{"compound": "ZrTiS₂Se₂", "space_group": "Cm", "method": "r2SCAN+D3(BJ)", "remark": "doubtful: the cell and its end members may not have kept one structure", "E_mix (ref. ZrSSe and TiSSe, both P63mc) [meV per atom]": 22.04}